First-principles data

With Stillinger-Weber (force field), we obtain for rhombohedral CdZn4S4Se in R3m, no. 160 (-3.6% uniaxial strain along [11-20]) an E(ε) − E(0) of 7.359 meV atom⁻¹ and a uniaxial tensile stress (negative in compression) of -3.019 GPa.